{"formula": "YSc2In2N5", "sg": "#71", "case": "(010) surface, 7.0 Å film", "xc": "DFT (PBEsol)", "electron affinity [eV]": 2.63}
{"formula": "PbGeBr2I2", "sg": "#10", "case": "2D slab, 2 layers", "xc": "rVV10", "electron affinity [eV]": 4.46}
{"formula": "ordered Sc0.5Ga0.5N", "sg": "#166", "case": "(10-10) surface, 3.6 Å film", "xc": "DFT (PBE)", "electron affinity [eV]": 3.60}
{"formula": "ordered In0.5Ga0.5N", "sg": "#122", "case": "(110) surface, 6.8 Å film", "xc": "r2SCAN meta-GGA", "electron affinity [eV]": 4.55}
{"formula": "In2AlAs2Sb", "sg": "Imm2", "case": "(100) surface, 4.4 Å film", "xc": "DFT (PBE)", "electron affinity [eV]": 3.81}
{"formula": "w-BN", "sg": "#186", "case": "(10-10) surface, 6.6 Å film", "xc": "DFT (PBEsol)", "electron affinity [eV]": 1.36, "experimental value": "BN (cubic, F-43m): electron affinity = -0.3 eV"}
{"formula": "CsCd4As3", "sg": "#166", "case": "(11-20) surface, 9.0 Å film", "xc": "r2SCAN meta-GGA", "electron affinity [eV]": 3.49}
{"formula": "GaAlNAs", "sg": "P3m1", "case": "(11-20) surface, 10.6 Å film", "xc": "DFT (PBEsol)", "electron affinity [eV]": 4.19}
{"formula": "GaS", "sg": "#166", "case": "2D slab, 1 layer", "xc": "PBE0+D3(BJ)-ATM", "electron affinity [eV]": 3.01}
{"formula": "alpha-Ga2O3", "case": "(0001) surface, 6.8 Å film", "xc": "DFT (PBE)", "electron affinity [eV]": 4.18, "experimental value": "Ga2O3 (β): electron affinity = 4 eV (bulk)"}
{"formula": "wurtzite MgTe", "case": "(11-20) surface, 20.5 Å film", "xc": "PW91", "electron affinity [eV]": 3.30}
{"formula": "ZnSiPAs", "sg": "Cc", "case": "(010) surface, 3.9 Å film", "xc": "r2SCAN meta-GGA", "electron affinity [eV]": 4.33}
{"formula": "CdCl2", "sg": "#166", "case": "2D slab, 5 layers", "xc": "PBEsol+D3(BJ)", "electron affinity [eV]": 4.51}
{"formula": "ordered AlP0.5As0.5", "sg": "#156", "case": "(11-20) surface, 9.8 Å film", "xc": "DFT (PBE)", "electron affinity [eV]": 4.02}
{"formula": "SnGe4STe4", "sg": "#8", "case": "(010) surface, 4.2 Å film", "xc": "DFT (PBE)", "electron affinity [eV]": 3.91}
{"formula": "GeSiC2", "sg": "I-42d", "case": "(110) surface, 9.5 Å film, hydrogen-capped", "xc": "HSE06@PBE", "electron affinity [eV]": 2.30}
{"formula": "wurtzite MgS", "case": "(10-10) surface, 7.0 Å film", "xc": "HSE06@PBE", "electron affinity [eV]": 2.81}
{"formula": "Ba2YNbO6", "sg": "Fm-3m", "case": "(110) surface, 11.9 Å film", "xc": "r2SCAN meta-GGA", "electron affinity [eV]": 2.44}
{"formula": "ordered GaTe0.5Se0.5", "sg": "#156", "case": "2D slab, 1 layer", "xc": "HSE06@PBE", "remark": "doubtful", "electron affinity [eV]": 3.88}
{"formula": "lonsdaleite (C)", "sg": "#194", "case": "(0001) surface, 14.6 Å film, hydrogen-capped", "xc": "DFT (PBEsol)", "electron affinity [eV]": 0.77}
{"formula": "Sc5AlN6", "sg": "C2/m", "case": "(100) surface, 13.2 Å film", "xc": "DFT (PBEsol)", "electron affinity [eV]": 3.34}
{"formula": "HfPtS4", "case": "2D slab", "xc": "r2SCAN meta-GGA", "electron affinity [eV]": 5.25}
{"formula": "zinc-blende SnC", "sg": "F-43m", "case": "(110) surface, 8.9 Å film, hydrogen-capped", "xc": "DFT (PBEsol)", "electron affinity [eV]": 2.77}
{"formula": "ordered AlAs0.5Sb0.5", "sg": "#160", "case": "(11-20) surface, 6.3 Å film", "xc": "PBEsol+D3(BJ)", "electron affinity [eV]": 5.02}